We ran DFT-PBEsol on orthorhombic Cu<sub>5</sub>NiSn<sub>2</sub> (No. 25) (+1.2% axial strain in the [001] direction) and found that its volume per atom is 13.6 Å³ per atom.
We ran DFT-r2SCAN on monoclinic Zn<sub>2</sub>SSe (No. 8) and found that its theoretical energy band gap is 2.28 eV.
When V6SnSb (Pm-3) (+1% biaxial strain in the (110) plane) is calculated with DFT-PBE, the ρ is 7.417 g/cc, the mean NN distance is 2.517 angstrom, the d<sub>min</sub>(V–first shell) is 2.408 angstrom, the longest center-to-vertex distance in the V coordination polyhedron is 3.072 angstrom and the ε<sub>zz</sub> (z normal to the (110) plane) is -1.052 %.
When orthorhombic TlAlZr<sub>2</sub>O<sub>6</sub> (No. 38) is calculated with DFT-PBEsol, the theoretical energy band gap is 2.71 eV.
When cubic Sr<sub>2</sub>HfLaO<sub>6</sub> (No. 225) is calculated with DFT (LDA), the ρ is 6.267 g/cc, the mean NN distance is 2.245 angstrom, the unit-cell parameter a is 8.545 angstrom and the ⟨d⟩ from the La site to its 6 NNs is 2.251 angstrom.
When cubic Ga<sub>4</sub>O (No. 215) is calculated with MACE-MPA-0 (machine-learned potential) (remark: doubtful: it includes the strain energy of another functional's geometry), the formation energy from the elements is -0.42 eV/atom.
Experiment gives unstrained TiH2 (face-centred tetragonal, I4/mmm) a density of 3.91 g/cm³. Experiment gives unstrained TiH2 (ε, face-centred tetragonal, I4/mmm) a = 4.44 Å (face-centred tetragonal cell, cathodically formed hydride layer). We ran DFT-r2SCAN on tetragonal TiH<sub>2</sub> ((001) biaxial strain, ε = +1.6%) and found that its unit-cell parameter a is 3.250 angstrom, its unit-cell parameter c is 4.102 angstrom, its ρ is 3.823 g/cc, its mean NN distance is 1.922 angstrom, its d<sub>min</sub>(Ti–first shell) is 1.922 angstrom and its longest center-to-vertex distance in the Ti coordination polyhedron is 1.922 angstrom.
When tetragonal ScNbO<sub>4</sub> (No. 115) (P = 10 GPa) is calculated with DFT-PBE, the ΔV/V is -5.287 %.